Relaxed structures from a DFT study of I on As's site in Al8SbAs7 (F-43m)

They can include metastable forms and reference structures, such as a clean host or a free molecule. Learned potentials proposed many of the starting structures, and made any amorphous part.

A periodic cell (Al32As27ISb4, charge +2), relaxed in r2SCAN:
64
Lattice="0 11.485 0 -11.485 0 0 0 0 11.485" pbc="T T T"
As -5.732 0.008 0.002
As -8.611 2.873 -0.001
As -2.856 2.877 0.006
Sb -5.731 5.75 0.003
As -11.475 5.752 0.002
As -8.606 8.626 0.006
Al -4.292 1.424 1.413
Al -1.404 4.307 1.414
Al -10.06 7.192 1.413
Al -7.178 10.08 1.414
Al -9.984 1.499 1.498
Al -7.229 4.254 1.471
Al -4.232 7.251 1.46
Al -1.479 10.004 1.49
As -5.752 2.848 2.844
As -8.636 5.731 2.843
As -2.824 5.783 2.836
As -5.701 8.66 2.836
As -8.606 0.003 2.869
As -2.851 0.023 2.86
As -11.482 2.878 2.868
As -11.461 8.633 2.861
Al -4.079 4.109 4.091
Al -7.374 7.404 4.09
Al -1.447 7.251 4.243
Al -4.231 10.036 4.243
Al -1.403 1.424 4.302
Al -7.228 1.475 4.253
Al -10.008 4.254 4.252
Al -10.059 10.08 4.302
As -11.475 0.008 5.741
Sb -5.731 0.006 5.744
As -8.642 2.841 5.728
Sb -11.476 5.751 5.744
As -2.824 8.659 5.711
As -2.833 2.848 5.765
I -5.75 5.734 5.763
As -8.636 8.651 5.765
Al -10.069 1.415 7.194
Al -4.241 1.476 7.242
Al -1.46 4.255 7.24
Al -10.008 7.243 7.242
Al -7.228 10.023 7.24
Al -1.403 10.081 7.187
Al -7.389 4.095 7.4
Al -4.076 7.407 7.387
As -8.61 0.011 8.62
As -2.856 0.002 8.618
As -11.472 2.873 8.62
As -2.834 5.731 8.646
As -11.481 8.627 8.618
As -5.752 8.649 8.646
As -5.718 2.841 8.653
As -8.642 5.766 8.654
Al -1.485 1.498 9.995
Al -4.241 4.253 10.019
Al -7.228 7.241 10.019
Al -9.984 9.998 9.995
Al -7.185 1.414 10.08
Al -10.069 4.298 10.079
Al -1.403 7.192 10.071
Al -4.292 10.08 10.071
Sb -11.471 0.011 11.484
As -2.851 8.633 11.473

A periodic cell (Al32As27ISb4), relaxed in r2SCAN:
64
Lattice="0 11.485 0 -11.485 0 0 0 0 11.485" pbc="T T T"
As -2.863 2.875 0.013
As -8.609 8.621 0.013
As -2.857 8.626 0.007
Al -4.3 1.419 1.409
Al -1.4 4.298 1.406
Al -10.063 7.183 1.409
Al -7.185 10.083 1.406
Al -9.993 1.49 1.486
Al -7.231 4.253 1.464
Al -4.232 7.251 1.48
Al -1.495 9.988 1.51
As -5.755 2.846 2.834
As -8.638 5.728 2.836
As -2.827 5.75 2.828
As -5.733 8.656 2.829
As -2.865 0.024 2.862
As 0.001 2.865 2.868
As -11.459 8.617 2.862
As -8.618 11.484 2.869
Al -4.115 4.118 4.101
Al -7.364 7.366 4.104
Al -7.236 1.476 4.245
Al -10.007 4.247 4.246
Al -1.47 7.244 4.229
Al -4.239 10.014 4.229
Al -1.406 1.4 4.308
Al -10.083 10.076 4.308
As -8.65 2.833 5.726
As -2.836 2.842 5.732
I -5.747 5.736 5.733
Sb -0.001 5.742 5.738
As -8.64 8.647 5.733
As -2.862 8.622 5.656
Sb -5.742 11.483 5.738
As -0.033 11.449 5.781
Al -10.082 1.402 7.182
Al -4.249 1.498 7.234
Al -1.47 4.225 7.24
Al -9.985 7.234 7.234
Al -7.259 10.013 7.24
Al -1.497 9.987 7.229
Al -7.364 4.12 7.345
Al -3.571 7.913 7.902
As -8.621 0.023 8.612
As -2.878 0.037 8.613
As -11.46 2.864 8.613
As -5.736 2.856 8.637
As -8.628 5.747 8.637
As -2.824 5.684 8.625
As -11.446 8.606 8.613
As -5.8 8.658 8.625
Al -1.497 1.51 9.988
Al -4.227 4.248 9.999
Al -1.454 7.204 10.018
Al -7.235 7.256 9.999
Al -9.974 9.988 9.988
Al -4.28 10.029 10.017
Al -7.182 1.415 10.069
Al -10.067 4.301 10.07
As -8.612 2.87 11.476
Sb -5.731 5.752 11.476
As -0.001 5.765 11.466
As -5.718 11.482 11.467
Sb -0.003 11.483 11.48

A periodic cell (Al32As27ISb4, charge +1, atomic moments summing to 0.2 μB), relaxed in r2SCAN:
64
Lattice="0 11.485 0 -11.485 0 0 0 0 11.485" pbc="T T T"
Sb -11.474 0.008 0.001
As -5.73 0.007 0
As -2.855 2.879 0.009
Sb -5.735 5.746 0.003
As -11.477 5.754 -0.001
As -8.604 8.628 0.008
Al -4.29 1.429 1.419
Al -1.412 4.305 1.423
Al -10.054 7.194 1.418
Al -7.178 10.071 1.422
Al -9.98 1.503 1.502
Al -7.239 4.244 1.478
Al -4.229 7.253 1.467
Al -1.487 9.996 1.501
As -5.753 2.844 2.84
As -8.64 5.73 2.839
As -2.824 5.783 2.836
As -5.7 8.659 2.835
As -8.604 0 2.866
As -2.853 0.027 2.864
As -11.483 2.879 2.866
As -11.456 8.631 2.864
Al -4.061 4.081 4.07
Al -7.403 7.424 4.068
Al -7.234 1.479 4.246
Al -10.004 4.248 4.245
Al -1.455 7.255 4.239
Al -4.227 10.026 4.239
Al -1.41 1.431 4.301
Al -10.053 10.074 4.301
As -11.475 0.01 5.741
Sb -5.735 0.002 5.747
As -8.639 2.844 5.722
Sb -11.479 5.748 5.747
As -2.822 8.661 5.71
As -2.832 2.844 5.764
I -5.738 5.745 5.76
As -8.64 8.651 5.764
Al -10.06 1.424 7.193
Al -4.235 1.478 7.247
Al -1.469 4.243 7.249
Al -10.004 7.248 7.247
Al -7.241 10.014 7.249
Al -1.409 10.075 7.189
Al -7.405 4.078 7.415
Al -4.044 7.439 7.426
As -8.61 0.019 8.62
As -2.854 0.001 8.617
As -11.465 2.873 8.621
As -2.829 5.729 8.649
As -11.482 8.629 8.616
As -5.755 8.654 8.649
As -5.713 2.843 8.65
As -8.64 5.77 8.651
Al -1.49 1.505 9.99
Al -4.234 4.246 10.012
Al -7.236 7.248 10.013
Al -9.978 9.993 9.99
Al -7.184 1.422 10.073
Al -10.062 4.3 10.073
Al -1.411 7.196 10.064
Al -4.289 10.072 10.064
As -8.612 2.872 11.477
As -2.852 8.631 11.472

A periodic cell (Al32As27ISb4, charge +2), relaxed in r2SCAN:
64
Lattice="0 11.485 0 -11.485 0 0 0 0 11.485" pbc="T T T"
As -8.607 8.607 0.001
Al -4.081 1.222 1.206
Al -7.459 4.464 1.272
Al -1.391 4.313 1.425
Al -10.068 7.193 1.423
Al -7.171 10.024 1.43
Al -10.022 1.492 1.497
Al -4.236 7.279 1.498
Al -1.476 9.975 1.478
As -2.827 5.773 2.831
As -8.659 11.435 2.836
I -5.752 2.853 2.881
As -0.01 2.87 2.868
As -8.652 5.777 2.905
As -11.479 8.615 2.864
As -5.751 8.612 2.869
As -2.838 11.463 2.892
Al -10.021 4.241 4.246
Al -4.244 9.96 4.234
Al -1.403 1.429 4.308
Al -7.171 7.197 4.31
Al -1.475 7.261 4.257
Al -10.077 10.024 4.324
Al -7.479 1.272 4.465
Al -4.064 4.547 4.53
Sb -11.48 5.753 5.744
As -8.611 8.614 5.736
As -2.869 8.617 5.748
As -0.001 11.479 5.744
As -2.836 2.846 5.763
As -8.658 2.902 5.788
As -5.764 5.77 5.771
Sb -5.693 11.464 5.762
Al -10.078 1.414 7.199
Al -7.17 4.308 7.201
Al -9.982 7.241 7.243
Al -4.304 7.197 7.191
Al -7.242 9.981 7.241
Al -1.428 10.048 7.175
Al -4.245 1.506 7.266
Al -1.473 4.26 7.251
As -8.612 0.001 8.609
As -11.48 2.872 8.611
As -5.75 2.871 8.614
As -8.608 5.738 8.615
As -2.861 5.76 8.604
As -5.742 8.614 8.612
As 0 8.614 8.608
As -2.87 11.475 8.607
Al -4.234 4.243 9.947
Al -7.173 1.427 10.026
Al -1.479 1.48 9.965
Al -10.069 4.317 10.029
Al -7.236 7.237 9.985
Al -1.422 7.178 10.045
Al -9.981 9.977 9.981
Al -4.305 10.035 10.03
As -8.656 2.833 11.445
As -2.83 2.907 11.453
As -11.475 5.75 11.474
Sb -5.676 5.764 11.461
As -2.862 8.619 11.464
Sb -11.479 11.477 11.467
As -5.765 11.455 11.455

A periodic cell (Al32As27ISb4), relaxed in r2SCAN with forces of up to 0.11 eV/Å left:
64
Lattice="0 11.485 0 -11.485 0 0 0 0 11.485" pbc="T T T"
As -11.469 5.737 -0.001
Al -3.524 0.614 0.644
Al -7.437 4.442 1.311
Al -1.418 4.303 1.413
Al -10.064 7.186 1.42
Al -7.185 10.048 1.402
Al -10.008 1.489 1.497
Al -4.24 7.246 1.487
Al -1.509 10.008 1.478
As -11.465 8.629 2.85
I -5.744 2.877 2.861
As -0.016 2.865 2.875
As -8.651 5.779 2.899
As -2.824 5.771 2.855
As -5.749 8.619 2.854
As -8.642 11.455 2.856
As -2.834 11.478 2.93
Al -10.018 4.243 4.248
Al -4.236 9.977 4.232
Al -1.417 1.411 4.33
Al -7.173 7.199 4.309
Al -1.458 7.265 4.254
Al -10.061 10.031 4.326
Al -7.417 1.341 4.413
Al -4.098 4.53 4.521
Sb -11.482 5.744 5.745
As -8.605 8.617 5.746
As -2.872 8.606 5.74
As -11.471 11.48 5.747
Sb -5.721 11.466 5.746
As -8.654 2.895 5.779
As -2.838 2.865 5.768
As -5.761 5.779 5.772
Al -10.073 1.414 7.191
Al -4.258 1.495 7.24
Al -7.178 4.311 7.192
Al -9.995 7.241 7.241
Al -4.307 7.198 7.199
Al -1.44 10.053 7.16
Al -1.471 4.256 7.259
Al -7.228 9.98 7.252
As -2.867 0.005 8.574
As -11.478 2.858 8.62
As -5.769 2.859 8.614
As -8.605 5.75 8.612
As -2.88 5.737 8.604
As -0.02 8.606 8.616
As -5.692 8.655 8.634
As -8.629 11.481 8.593
Al -7.218 1.411 10.04
Al -1.507 1.48 10.005
Al -4.246 4.224 9.973
Al -10.068 4.323 10.032
Al -7.218 7.261 9.965
Al -9.991 9.981 9.989
Al -1.442 7.138 10.063
Al -4.257 10.124 10.125
As -8.662 2.862 11.449
As -5.832 0.008 11.457
As -2.861 2.915 11.48
Sb -5.711 5.763 11.452
As -8.612 8.596 11.477
As -2.853 8.584 11.475
Sb -11.463 11.482 11.482

A periodic cell (Al32As27ISb4, charge +1, atomic moments summing to 0.2 μB), relaxed in r2SCAN:
64
Lattice="0 11.485 0 -11.485 0 0 0 0 11.485" pbc="T T T"
Al -4.021 1.157 1.148
Al -7.494 4.474 1.262
Al -1.399 4.318 1.422
Al -10.058 7.19 1.416
Al -7.18 10.029 1.423
Al -10.023 1.487 1.491
Al -4.241 7.27 1.495
Al -1.489 9.979 1.475
I -5.732 2.89 2.849
As -2.824 5.78 2.828
As -11.466 8.628 2.85
As -8.648 11.45 2.831
As -0.017 2.866 2.868
As -8.665 5.784 2.904
As -5.761 8.609 2.868
As -2.839 11.456 2.897
Al -10.024 4.244 4.247
Al -1.47 7.269 4.242
Al -4.246 9.955 4.236
Al -1.415 1.421 4.315
Al -7.191 7.192 4.314
Al -10.062 10.039 4.319
Al -7.448 1.314 4.425
Al -4.024 4.588 4.579
Sb 0 5.759 5.741
As -8.618 8.622 5.734
As -2.864 8.617 5.742
As -11.477 11.482 5.74
Sb -5.699 11.475 5.746
As -2.839 2.839 5.766
As -8.65 2.908 5.773
As -5.773 5.777 5.77
Al -10.065 1.42 7.184
Al -7.18 4.314 7.194
Al -1.488 4.262 7.241
Al -9.983 7.242 7.242
Al -4.301 7.189 7.176
Al -7.247 9.993 7.229
Al -1.432 10.055 7.168
Al -4.246 1.498 7.265
As -8.62 0.003 8.598
As -11.466 2.89 8.595
As -5.76 2.867 8.612
As -8.603 5.748 8.614
As -2.872 5.757 8.6
As -5.73 8.629 8.595
As -0.012 8.612 8.609
As -2.864 11.481 8.607
Al -7.192 1.421 10.028
Al -1.47 1.497 9.954
Al -4.242 4.241 9.951
Al -10.058 4.325 10.034
Al -7.224 7.25 9.976
Al -9.985 9.979 9.979
Al -4.302 10.047 10.035
Al -1.441 7.169 10.053
As -8.665 2.833 11.438
As -2.823 2.912 11.443
As -5.774 11.455 11.446
As -11.475 5.753 11.472
Sb -5.689 5.763 11.46
As -8.605 8.61 11.476
As -2.872 8.621 11.465
Sb -0.003 11.479 11.462

A periodic cell (Al64As55ISb8, charge +1, atomic moments summing to 0.2 μB), relaxed in r2SCAN:
128
Lattice="-11.485 0 11.485 0 11.485 11.485 -11.485 11.485 0" pbc="T T T"
As -2.865 2.864 0.013
Sb -5.743 5.745 0.015
As -8.619 8.618 0.012
As -2.866 0.011 2.866
As -5.736 2.873 2.871
As -0.012 2.864 2.866
As -8.613 5.749 2.871
As -2.873 5.736 2.872
As -11.471 8.618 2.864
As -5.749 8.613 2.872
As -8.62 11.471 2.864
Al -4.312 4.313 4.312
Al -7.174 7.175 4.309
Al -10.049 10.05 4.312
Al -12.92 12.921 4.315
Sb -5.741 0.02 5.742
As -8.612 2.873 5.748
As -2.87 2.873 5.735
Sb -11.469 5.746 5.739
As -5.742 5.744 5.741
Sb -0.015 5.744 5.742
As -14.321 8.649 5.724
As -8.611 8.614 5.734
As -2.873 8.613 5.749
As -11.482 11.487 5.74
Sb -5.742 11.472 5.741
As -8.648 14.322 5.719
Al -7.171 4.313 7.171
Al -9.979 7.245 7.24
Al -4.31 7.175 7.173
Al -7.242 9.982 7.241
Al -12.896 10.076 7.19
Al -10.069 12.903 7.191
Al -15.724 12.993 7.243
Al -12.988 15.728 7.244
As -8.616 0.011 8.616
As -11.471 2.866 8.616
As -5.748 2.873 8.612
As -14.321 5.721 8.648
As -8.611 5.736 8.61
As -2.871 5.749 8.612
As -17.246 8.648 8.647
As -11.485 8.614 8.613
As -5.735 8.613 8.611
As -0.012 8.618 8.619
As -14.355 11.482 8.614
As -8.612 11.487 8.612
As -2.864 11.47 8.619
As -5.719 14.323 8.648
As -11.48 14.356 8.613
As -8.647 17.248 8.648
Al -10.047 4.316 10.047
Al -7.241 7.245 9.978
Al -9.991 9.995 9.989
Al -4.313 10.05 10.049
Al -18.653 12.922 10.047
Al -12.981 12.985 9.987
Al -15.724 15.728 9.979
Al -12.919 18.657 10.049
Al -12.896 7.195 10.072
Al -15.779 10.075 10.072
Al -7.192 12.903 10.069
Al -10.069 15.782 10.069
Sb -11.482 -0.001 11.483
As -8.616 2.866 11.471
As -11.484 5.739 11.484
Sb -5.74 5.745 11.467
As -14.355 8.614 11.483
As -8.614 8.615 11.485
As -2.864 8.617 11.472
As -17.228 11.486 11.485
Sb -11.486 11.489 11.484
As -5.74 11.487 11.482
As -14.356 14.356 11.488
As -8.613 14.356 11.481
As -11.483 17.229 11.484
Al -12.92 4.316 12.92
Al -10.074 7.194 12.895
Al -18.656 10.051 12.919
Al -7.191 10.076 12.894
Al -15.778 12.903 12.899
Al -4.315 12.921 12.92
Al -18.72 15.736 12.943
Al -12.899 15.782 12.898
Al -15.73 18.725 12.947
Al -10.049 18.658 12.919
Al -15.727 7.245 12.99
Al -12.98 9.995 12.979
Al -21.473 12.981 12.979
Al -9.989 12.985 12.98
Al -7.244 15.728 12.988
Al -12.979 21.474 12.979
As -8.647 5.723 14.322
As -5.725 8.648 14.322
As -17.25 14.322 14.32
As -14.321 17.247 14.32
As -11.484 8.614 14.355
As -14.357 11.487 14.357
As -8.614 11.483 14.355
As -11.488 14.356 14.356
Al -15.541 15.545 15.539
Al -18.895 18.898 15.557
Al -12.99 7.244 15.727
Al -15.727 9.981 15.727
Al -18.725 12.947 15.729
Al -7.243 12.992 15.725
Al -21.51 15.734 15.732
Al -9.98 15.728 15.724
Al -12.948 18.727 15.728
Al -15.733 21.51 15.733
Al -10.073 10.075 15.779
Al -12.9 12.903 15.778
As -8.646 8.646 17.244
As -11.485 11.486 17.228
I -17.227 17.236 17.225
As -14.322 14.322 17.251
Al -12.919 10.05 18.655
Al -15.731 12.946 18.724
Al -10.048 12.922 18.653
Al -12.943 15.736 18.719
Al -21.507 18.725 18.724
Al -18.719 21.51 18.718
Al -18.91 15.548 18.908
Al -15.548 18.909 18.904
Al -12.979 12.981 21.473
Al -15.733 15.734 21.511
Al -18.725 18.726 21.507
Al -21.471 21.473 21.471

A periodic cell (Al64As55ISb8, charge +2), relaxed in r2SCAN:
128
Lattice="-11.485 0 11.485 0 11.485 11.485 -11.485 11.485 0" pbc="T T T"
As -2.864 2.864 0.011
Sb -5.741 5.742 0.021
As -8.618 8.618 0.008
As -2.867 0.008 2.866
As -5.736 2.874 2.872
As -0.011 2.865 2.864
As -8.612 5.749 2.872
As -2.873 5.737 2.872
As -11.476 8.618 2.866
As -5.748 8.613 2.872
As -8.62 11.473 2.864
Al -4.314 4.316 4.313
Al -7.171 7.173 4.313
Al -10.049 10.049 4.313
Al -12.923 12.923 4.314
Sb -5.743 0.024 5.741
As -8.611 2.875 5.747
As -2.873 2.874 5.736
Sb -11.462 5.742 5.743
As -5.742 5.744 5.741
Sb -0.021 5.743 5.74
As -14.323 8.649 5.726
As -8.612 8.613 5.735
As -2.873 8.612 5.748
As -11.485 11.486 5.732
Sb -5.742 11.465 5.742
As -8.648 14.322 5.721
Al -7.17 4.317 7.169
Al -9.978 7.245 7.242
Al -4.314 7.173 7.17
Al -7.243 9.98 7.242
Al -12.889 10.084 7.19
Al -10.081 12.891 7.19
Al -15.727 12.993 7.242
Al -12.99 15.729 7.241
As -8.615 0.009 8.615
As -11.473 2.866 8.617
As -5.747 2.875 8.61
As -14.321 5.723 8.65
As -8.611 5.737 8.61
As -2.873 5.749 8.611
As -17.243 8.648 8.646
As -11.486 8.614 8.613
As -5.736 8.613 8.611
As -0.009 8.617 8.617
As -14.356 11.484 8.613
As -8.614 11.487 8.613
As -2.864 11.472 8.62
As -5.721 14.322 8.649
As -11.483 14.357 8.613
As -8.646 17.245 8.646
Al -10.046 4.317 10.046
Al -7.243 7.245 9.976
Al -9.994 9.995 9.992
Al -4.314 10.049 10.048
Al -18.653 12.924 10.045
Al -12.979 12.98 9.992
Al -15.727 15.729 9.977
Al -12.921 18.656 10.047
Al -12.888 7.194 10.081
Al -15.779 10.083 10.08
Al -7.191 12.891 10.08
Al -10.08 15.781 10.079
Sb -11.481 -0.001 11.481
As -8.617 2.867 11.473
As -11.484 5.733 11.484
Sb -5.744 5.743 11.461
As -14.356 8.614 11.483
As -8.614 8.615 11.485
As -2.866 8.618 11.475
As -17.236 11.486 11.483
Sb -11.488 11.486 11.484
As -5.733 11.486 11.484
As -14.357 14.357 11.486
As -8.614 14.356 11.483
As -11.485 17.236 11.484
Al -12.922 4.317 12.921
Al -10.082 7.194 12.887
Al -18.654 10.049 12.919
Al -7.192 10.084 12.887
Al -15.78 12.892 12.889
Al -4.315 12.922 12.922
Al -18.717 15.74 12.937
Al -12.89 15.782 12.889
Al -15.74 18.718 12.938
Al -10.049 18.657 12.92
Al -15.727 7.244 12.991
Al -12.978 9.996 12.977
Al -21.475 12.98 12.977
Al -9.995 12.979 12.976
Al -7.243 15.729 12.99
Al -12.977 21.478 12.976
As -8.649 5.725 14.32
As -5.727 8.649 14.321
As -17.248 14.323 14.321
As -14.324 17.245 14.323
As -11.484 8.615 14.355
As -14.357 11.488 14.357
As -8.615 11.484 14.355
As -11.488 14.357 14.356
Al -15.568 15.567 15.568
Al -18.888 18.887 15.565
Al -12.992 7.244 15.726
Al -15.728 9.98 15.727
Al -18.719 12.938 15.736
Al -7.243 12.993 15.725
Al -21.517 15.738 15.735
Al -9.979 15.729 15.726
Al -12.939 18.717 15.739
Al -15.739 21.516 15.738
Al -10.081 10.083 15.778
Al -12.89 12.892 15.78
As -8.647 8.648 17.241
As -11.484 11.486 17.236
As -14.322 14.323 17.248
I -17.231 17.237 17.228
Al -12.92 10.049 18.653
Al -15.736 12.938 18.719
Al -10.046 12.923 18.653
Al -12.938 15.739 18.717
Al -21.515 18.718 18.715
Al -18.715 21.515 18.714
Al -18.887 15.565 18.887
Al -15.565 18.887 18.889
Al -12.977 12.98 21.474
Al -15.736 15.737 21.518
Al -18.716 18.718 21.514
Al -21.473 21.476 21.472

A periodic cell (Al64As55ISb8), relaxed in r2SCAN:
128
Lattice="-11.485 0 11.485 0 11.485 11.485 -11.485 11.485 0" pbc="T T T"
As -2.866 2.871 0.017
As -8.616 8.619 0.016
As -2.864 0.024 2.862
As -5.737 2.873 2.873
As -0.008 2.87 2.866
As -8.609 5.747 2.872
As -2.869 5.731 2.869
As -11.463 8.619 2.863
As -5.754 8.619 2.87
As -8.619 11.479 2.868
Al -4.306 4.312 4.308
Al -7.171 7.178 4.309
Al -10.062 10.065 4.325
Al -12.905 12.912 4.322
As -8.608 2.872 5.745
As -2.868 2.875 5.729
As -5.741 5.741 5.742
Sb -11.474 5.75 5.748
Sb -0.017 5.752 5.743
As -8.609 8.617 5.728
Sb -17.218 11.493 5.747
Sb -5.735 11.47 5.746
As -8.65 14.323 5.724
As -11.514 11.461 5.768
Al -7.173 4.311 7.176
Al -9.969 7.247 7.243
Al -4.311 7.174 7.168
Al -12.973 9.995 7.225
Al -7.244 9.984 7.241
Al -10.085 12.886 7.174
Al -15.724 13 7.243
Al -12.986 15.727 7.239
Al -15.035 7.934 7.926
As -8.617 0.024 8.617
As -11.462 2.869 8.614
As -5.753 2.874 8.615
As -8.611 5.731 8.613
As -2.87 5.752 8.612
As -11.451 8.614 8.613
As -5.732 8.615 8.613
As -0.002 8.62 8.618
As -14.358 11.515 8.612
As -8.609 11.499 8.612
As -2.864 11.483 8.619
As -5.735 14.335 8.639
As -11.474 14.361 8.612
As -8.634 17.238 8.641
Al -12.963 7.223 10.002
Al -7.248 7.246 9.979
Al -15.752 10.01 10.006
Al -9.976 9.988 9.982
Al -12.982 12.99 9.983
Al -15.728 15.727 9.981
Al -10.062 4.327 10.061
Al -4.313 10.057 10.054
Al -18.647 12.914 10.063
Al -7.186 12.904 10.069
Al -10.064 15.782 10.067
Al -12.913 18.657 10.053
As -8.619 2.872 11.473
Sb -17.216 5.752 11.493
As -11.505 5.771 11.464
Sb -5.74 5.751 11.467
As -14.355 8.617 11.509
As -8.611 8.617 11.494
As -2.863 8.621 11.477
As -17.202 11.468 11.463
Sb -11.492 11.476 11.476
As -5.739 11.489 11.492
As -14.355 14.36 11.491
As -8.611 14.357 11.488
As -11.48 17.23 11.488
Al -12.905 4.325 12.907
Al -10.082 7.183 12.887
Al -18.647 10.068 12.908
Al -7.188 10.067 12.904
Al -15.791 12.891 12.887
Al -4.304 12.929 12.922
Al -18.722 15.736 12.946
Al -12.901 15.78 12.902
Al -10.041 18.665 12.922
Al -15.722 7.25 12.996
Al -12.985 9.987 12.989
Al -21.476 12.982 12.975
Al -9.996 12.971 12.969
Al -7.228 15.738 12.981
Al -15.731 18.724 12.959
Al -12.975 21.481 12.988
As -8.648 5.728 14.319
As -5.732 8.64 14.332
As -17.244 14.325 14.32
As -14.325 17.237 14.331
As -11.474 8.619 14.357
As -14.354 11.497 14.357
As -8.61 11.49 14.355
As -11.478 14.357 14.355
Al -15.621 15.608 15.605
Al -18.844 18.829 15.608
Al -12.988 7.246 15.718
Al -15.725 9.983 15.722
Al -18.719 12.95 15.735
Al -7.229 12.982 15.737
Al -21.506 15.737 15.731
Al -9.984 15.738 15.737
Al -12.95 18.735 15.728
Al -15.72 21.505 15.723
Al -10.061 10.07 15.778
Al -12.897 12.904 15.779
As -14.342 20.117 17.149
As -14.35 8.618 17.234
As -8.633 8.643 17.235
As -11.476 11.489 17.227
As -14.324 14.335 17.233
I -17.208 17.25 17.24
Al -12.912 10.058 18.656
Al -10.043 12.926 18.661
Al -15.73 12.965 18.72
Al -12.95 15.732 18.731
Al -21.491 18.724 18.719
Al -18.725 21.506 18.732
Al -18.846 15.611 18.826
As -14.334 17.159 20.115
As -17.295 20.123 20.113
Al -12.975 12.996 21.475
Al -15.72 15.733 21.498
Al -18.719 18.735 21.5
Al -21.463 21.482 21.476
Sb -11.488 11.485 22.963

A periodic cell (Al32As27ISb4), relaxed in r2SCAN:
64
Lattice="0 11.485 0 -11.485 0 0 0 0 11.485" pbc="T T T"
As -2.855 2.879 0.002
Sb -5.743 5.743 0.002
As -8.608 8.632 0.001
Al -4.29 1.436 1.419
Al -1.422 4.302 1.422
Al -10.05 7.197 1.418
Al -7.184 10.064 1.421
Al -9.975 1.511 1.495
Al -7.255 4.232 1.48
Al -4.228 7.259 1.466
Al -1.503 9.984 1.503
As -5.761 2.839 2.827
As -8.647 5.728 2.828
As -2.824 5.786 2.825
As -5.703 8.66 2.825
As -2.858 0.029 2.859
As -0.002 2.878 2.856
As -11.457 8.629 2.858
As -8.608 11.484 2.855
Al -4.011 4.021 4.011
Al -7.45 7.46 4.027
Al -7.244 1.482 4.23
Al -10.003 4.242 4.229
Al -1.466 7.259 4.228
Al -4.227 10.018 4.227
Al -1.419 1.436 4.29
Al -10.049 10.067 4.29
As -11.476 0.009 5.731
As -8.636 2.85 5.707
I -5.743 5.74 5.743
Sb -0.002 5.742 5.742
As -2.824 8.661 5.703
Sb -5.743 11.484 5.741
As -2.827 2.839 5.761
As -8.647 8.657 5.76
Al -10.054 1.431 7.179
Al -4.231 1.481 7.242
Al -10.005 7.255 7.242
Al -1.422 10.064 7.184
Al -1.48 4.232 7.255
Al -7.254 10.006 7.253
Al -7.42 4.067 7.42
Al -4.024 7.463 7.451
As -8.612 0.028 8.613
As -2.855 -0.001 8.607
As -5.707 2.849 8.636
As -11.456 2.874 8.612
As -2.828 5.728 8.647
As -8.637 5.779 8.637
As -0.001 8.631 8.608
As -5.759 8.658 8.647
Al -1.496 1.512 9.973
Al -4.23 4.243 10.004
Al -7.243 7.255 10.004
Al -9.976 9.994 9.976
Al -4.29 10.067 10.05
Al -7.18 1.431 10.055
Al -10.054 4.306 10.055
Al -1.419 7.197 10.05
Sb -11.484 0.008 11.482
As -5.731 0.009 11.477
As -8.612 2.873 11.458
As -11.477 5.755 11.477
As -2.858 8.628 11.458

A periodic cell (Al32As27ISb4), relaxed in r2SCAN with forces of up to 0.10 eV/Å left:
64
Lattice="0 11.485 0 -11.485 0 0 0 0 11.485" pbc="T T T"
As -5.758 0.012 0.017
As -8.626 2.87 0.001
As -2.873 2.875 0.019
Sb -5.753 5.747 0.017
As -0.005 5.759 0.011
As -8.621 8.623 0.012
As -2.876 8.623 0
Sb -0.007 11.482 0.015
Al -4.308 1.429 1.436
Al -1.426 4.296 1.432
Al -10.062 7.198 1.443
Al -7.209 10.059 1.448
Al -9.999 1.503 1.512
Al -7.251 4.229 1.495
Al -4.238 7.247 1.495
Al -1.516 9.987 1.519
As -8.663 5.708 2.832
As -2.84 5.757 2.849
As -5.706 8.669 2.838
As -8.626 0.009 2.884
As -2.872 0.03 2.879
As -5.755 2.844 2.859
As -0.017 2.875 2.879
As -11.482 8.626 2.879
Al -7.611 7.603 3.894
Al -4.123 4.118 4.13
Al -1.487 7.251 4.244
Al -4.242 10.022 4.25
Al -1.433 1.434 4.314
Al -7.253 1.486 4.254
Al -10.015 4.242 4.253
Al -10.067 10.062 4.31
As -8.65 2.847 5.739
As -2.831 8.671 5.723
As -0.006 0.015 5.753
As -2.855 2.849 5.767
I -5.754 5.738 5.763
Sb -0.006 5.747 5.753
As -8.661 8.668 5.79
Sb -5.754 11.483 5.759
Al -10.075 1.43 7.206
Al -1.431 10.071 7.208
Al -4.25 1.482 7.259
Al -1.484 4.236 7.256
Al -10.011 7.251 7.262
Al -7.263 10.012 7.275
Al -7.396 4.093 7.401
Al -3.969 7.519 7.529
As -8.627 0.028 8.634
As -2.876 0.004 8.633
As -11.481 2.873 8.635
As -0.013 8.625 8.626
As -5.732 2.848 8.656
As -2.832 5.717 8.667
As -8.646 5.758 8.651
As -5.768 8.663 8.669
Al -1.503 1.5 10.007
Al -4.253 4.246 10.024
Al -7.255 7.248 10.015
Al -9.991 9.989 9.995
Al -7.202 1.43 10.08
Al -10.074 4.299 10.083
Al -1.433 7.196 10.072
Al -4.307 10.071 10.084
